Simulation summary

B2GP-PLYP-D3(BJ)//ωB97X-D3(BJ) run on O atom loss from gaseous MoO2 to form MoO (remark: not checked against measurements) finished: bond dissociation energy at 0 K = 6.65 eV
r2SCAN-D4//ωB97X-D3(BJ) run on gas-phase dissociation ZnMeBr → ZnMe + Br (remark: not checked against measurements) finished: bond dissociation energy at 0 K = 4.13 eV
r2SCAN-D4//ωB97X-D3(BJ) run on gas-phase dissociation ZnMe(hfac) → ZnMe + hfac, hfac: hexafluoroacetylacetonato (remark: not checked against measurements) finished: bond dissociation energy at 0 K = 4.40 eV
B2GP-PLYP-D3(BJ)//ωB97X-D3(BJ) run on loss of OH from GeH2(OH) to give GeH2 in the gas phase (remark: not checked against measurements) finished: bond dissociation energy at 0 K = 3.19 eV
PBE0-D3(BJ)//ωB97X-D3(BJ) run on Br atom loss from gaseous MoBr(CO)2 to form Mo(CO)2 (remark: not checked against measurements; a ground state's spin is unsure) finished: bond dissociation energy at 0 K = 3.74 eV
r2SCAN-D4//ωB97X-D3(BJ) run on F atom loss from gaseous AsFBr to form AsBr (remark: not checked against measurements) finished: bond dissociation energy at 0 K = 4.35 eV
B2GP-PLYP-D3(BJ)//ωB97X-D3(BJ) run on loss of NH2 from GaF(NH2) to give GaF in the gas phase (remark: not checked against measurements) finished: bond dissociation energy at 0 K = 1.22 eV
B2GP-PLYP-D3(BJ)//ωB97X-D3(BJ) run on Cl atom loss from gaseous PCl2(NCO) to form PCl(NCO) (remark: not checked against measurements) finished: bond dissociation energy at 0 K = 3.20 eV
PBE0-D3(BJ)//ωB97X-D3(BJ) run on gas-phase dissociation AsH2(NHtBu) → AsH2 + NHtBu (remark: not checked against measurements) finished: bond dissociation energy at 0 K = 2.44 eV
PBE0-D3(BJ)//ωB97X-D3(BJ) run on the gas-phase dissociation ZnCl(OPh) → Zn(OPh) + Cl (remark: not checked against measurements) finished: bond dissociation energy at 0 K = 4.37 eV
PBE0-D3(BJ)//ωB97X-D3(BJ) run on the gas-phase dissociation SnCl2I → SnClI + Cl (remark: not checked against measurements) finished: bond dissociation energy at 0 K = 2.06 eV
B2GP-PLYP-D3(BJ)//ωB97X-D3(BJ) run on O atom loss from gaseous ClO2 to form ClO (remark: not checked against measurements) finished: bond dissociation energy at 0 K = 2.48 eV
r2SCAN-D4//ωB97X-D3(BJ) run on gas-phase dissociation Mg(NH2)(NEt2) → Mg(NEt2) + NH2 (remark: not checked against measurements) finished: bond dissociation energy at 0 K = 3.38 eV
r2SCAN-D4//ωB97X-D3(BJ) run on gas-phase dissociation MoCl2(OEt) → MoCl(OEt) + Cl (remark: not checked against measurements) finished: bond dissociation energy at 0 K = 4.29 eV
CCSD(T)//ωB97X-D3(BJ) run on reaction Cu(OH)(g) → Cu(g) + OH(g) (remark: not checked against measurements) finished: bond dissociation energy at 0 K = 3.24 eV
ωB97M-V//ωB97X-D3(BJ) run on gas-phase dissociation SiMe2F → SiMe2 + F (remark: not checked against measurements) finished: bond dissociation energy at 0 K = 5.38 eV
PBE0-D3(BJ)//ωB97X-D3(BJ) run on Br atom loss from gaseous TaClBr to form TaCl (remark: not checked against measurements; includes a large, rough spin-orbit shift; a ground state's spin is unsure) finished: bond dissociation energy at 0 K = 4.62 eV
B2GP-PLYP-D3(BJ)//ωB97X-D3(BJ) run on gas-phase dissociation GaMe(SH) → Ga(SH) + CH3 (remark: not checked against measurements) finished: bond dissociation energy at 0 K = 1.12 eV
PBE0-D3(BJ)//ωB97X-D3(BJ) run on gas-phase dissociation AlMe2(dmp) → AlMe(dmp) + CH3, dmp: 3-dimethylaminopropyl (remark: not checked against measurements) finished: bond dissociation energy at 0 K = 3.50 eV
r2SCAN-D4//ωB97X-D3(BJ) run on the gas-phase dissociation CBrI2 → CI2 + Br (remark: not checked against measurements) finished: bond dissociation energy at 0 K = 2.57 eV
r2SCAN-D4//ωB97X-D3(BJ) run on gas-phase dissociation AlMe2(nPr) → AlMe2 + nPr (remark: not checked against measurements) finished: bond dissociation energy at 0 K = 3.01 eV
ωB97M-V//ωB97X-D3(BJ) run on the gas-phase dissociation ZnF(NH2) → ZnF + NH2 (remark: not checked against measurements) finished: bond dissociation energy at 0 K = 3.52 eV
B2GP-PLYP-D3(BJ)//ωB97X-D3(BJ) run on the gas-phase dissociation ReO3H → ReO3 + H (remark: not checked against measurements) finished: bond dissociation energy at 0 K = 3.48 eV
r2SCAN-D4//ωB97X-D3(BJ) run on F atom loss from gaseous CoF(CO)3 to form Co(CO)3 (remark: not checked against measurements; a ground state's spin is unsure) finished: bond dissociation energy at 0 K = 4.13 eV
r2SCAN-D4//ωB97X-D3(BJ) run on the gas-phase dissociation MoOS2 → MoS2 + O (remark: not checked against measurements) finished: bond dissociation energy at 0 K = 6.03 eV
ωB97M-V//ωB97X-D3(BJ) run on H atom loss from gaseous TiH2Cl to form TiHCl (remark: not checked against measurements) finished: bond dissociation energy at 0 K = 2.49 eV
PBE0-D3(BJ)//ωB97X-D3(BJ) run on gas-phase dissociation BiPh2 → BiPh + Ph (remark: not checked against measurements) finished: bond dissociation energy at 0 K = 2.21 eV
PBE0-D3(BJ)//ωB97X-D3(BJ) run on gas-phase dissociation MoCp(CO)2(NO) → MoCp(CO)2 + NO (remark: not checked against measurements) finished: bond dissociation energy at 0 K = 3.45 eV
ωB97M-V//ωB97X-D3(BJ) run on the gas-phase dissociation GeCl2(PMe3) → GeCl2 + PMe3 (remark: not checked against measurements) finished: bond dissociation energy at 0 K = 1.07 eV
r2SCAN-D4//ωB97X-D3(BJ) run on the gas-phase dissociation Ni(CO)2(NH3) → Ni(CO)2 + NH3 (remark: not checked against measurements) finished: bond dissociation energy at 0 K = 1.11 eV
r2SCAN-D4//ωB97X-D3(BJ) run on F atom loss from gaseous SnF2Cl2 to form SnFCl2 (remark: not checked against measurements) finished: bond dissociation energy at 0 K = 4.52 eV
B2GP-PLYP-D3(BJ)//ωB97X-D3(BJ) run on the gas-phase dissociation AlH(NEt2) → Al(NEt2) + H (remark: not checked against measurements) finished: bond dissociation energy at 0 K = 1.75 eV